Computed values

Q: What does rev-vdW-DF2//r2SCAN+rVV10 give for the reaction Si2H6(g) → Si2H5* + H* (dissociative adsorption; Si2H5 goes to the Si rest atom and H to the Si adatom) at an adatom and the nearest rest atom (bare Si and bare Si) on clean adatom-covered Si(111)-(2×2) surface (surface cell area 1.54 nm²) (remark: r2SCAN+rVV10 missed its lab check on barriers; a lower path may exist)?
A: The energy barrier measured from the adsorbed state is 0.62 eV, the energy of the transition state above the separated reactants is 0.24 eV, the barrier for the reverse reaction is 2.14 eV and the ΔE‡_overall, largest rise from any state to a subsequent one is 0.62 eV.

Q: What does r2SCAN+rVV10 give for the reaction Ge2H6(g) + Cl* → GeH3* + GeH3Cl(g) (exchange with a surface group; the two bonds swap partners) at a surface Ge atom next to Ge on Cl-covered Si(001)-2×1 (2.36 nm² cell) (remark: not checked against measurements)?
A: The energy barrier measured from the adsorbed state is 2.14 eV, the energy of the transition state above the separated reactants is 1.91 eV and the reverse activation barrier measured from the adsorbed final state is 2.14 eV.

Task: estimate the ωB97M-V//r2SCAN+rVV10 with a CCSD(T) cluster correction result for the reaction O-H* + (O)2BCl* → (O)3B* + HCl (later ligand exchange; following O-H* + BCl3 → O-BCl2* + HCl and then O-H* + O-BCl2* → (O)2BCl* + HCl; the grafted B is bonded to two O of the surface) on amorphous SiO2 with a surface OH concentration of 4.1 per nm² (surface cell area 1.45 nm²) (remark: r2SCAN+rVV10 missed its lab check on barriers; may be largely strain; one patch of a glass that a learned potential made).
Answer: Ea from the start of the path 2.04 eV and reverse activation barrier measured from the adsorbed final state 0.73 eV

Q: What does ωB97M-V//r2SCAN+rVV10 give for the reaction N-BCl2* + N2H4 → N-BCl(NHNH2)* + HCl (co-reactant's ligand exchange; following N-H* + BCl3 → N-BCl2* + HCl; the grafted B is bonded to one NH of the surface) on (0001) surface of β-Si3N4 covered by 6.0 NH2 and 6.0 NH per nm² (surface cell area 1.50 nm²) (remark: r2SCAN+rVV10 missed its lab check on barriers)?
A: The energy barrier measured from the adsorbed state is 0.61 eV, the energy of the transition state above the separated reactants is -0.51 eV, the reverse activation barrier measured from the adsorbed final state is 0.06 eV and the energetic span δE, max(Ej − Ei) with state j after state i, desorption included is 0.80 eV.

Q: What does RPBE//r2SCAN+rVV10 give for the ligand transfer F* + AlCl(CH3)2 → CH3* + AlFCl(CH3), which hands CH3 to a top Hf atom (originally bonded to 5 F and 3 O) on m-HfO2(-111) fluorinated to 18.3 F per nm² (surface unit cell of 1.31 nm²) (remark: r2SCAN+rVV10 missed its lab check on barriers; a higher saddle may lie on the way; other bonds change too; the barrier may be largely the molecule's release from another site; the starting site has a lower form; the surface is metastable, as it has a lower form; this method's largest rise lies between other states)?
A: The energy barrier from the adsorbed state is 1.12 eV, the ΔETS (relative to the separated reactants) is 1.13 eV, the reverse reaction barrier with the products still adsorbed is 0.65 eV and the highest overall barrier between any state and a later state, with the desorption step counted is 1.19 eV.

Q: What does ωB97M-V//r2SCAN+rVV10 give for the reaction C2H2(g) → C2H2* (addition to dangling bonds; one C atom bonds to the bare site) at a bare Si atom on 4H-SiC(11-20) with H on all other sites (neighbouring C site occupied by H, cell area 1.07 nm²) (remark: r2SCAN+rVV10 missed its lab check on barriers; the saddle covers only part of the step; the saddle may be that of another motion)?
A: The Ea from the start of the path is 0.11 eV and the energy of the transition state above the separated reactants is -0.09 eV.

Q: What does optB88-vdW//r2SCAN+rVV10 give for the reaction HfCp2Cl2 → Hf(C5H5)2Cl* + Cl* (HfCp2Cl2 = dichlorobis(cyclopentadienyl)hafnium) on OH-terminated amorphous Al2O3 (7.2 OH nm⁻²) (1.11 nm² surface unit cell) (remark: r2SCAN+rVV10 missed its lab check on barriers; one patch of a glass that a learned potential made; the slab has a lower form)?
A: The reaction barrier from the adsorbed state is 0.17 eV and the saddle-point energy relative to the isolated reactants is -1.32 eV.

Task: estimate the ωB97M-V//r2SCAN+rVV10 result for the reaction Ge-H* + BuSH → Ge-SBu* + H2 (BuSH = butanethiol) on H-terminated Ge(100)-(2×1), one H per surface dimer atom (1.28 nm² surface unit cell) (remark: r2SCAN+rVV10 missed its lab check on barriers).
Answer: reaction barrier from the adsorbed state 2.19 eV and saddle-point energy relative to the isolated reactants 1.70 eV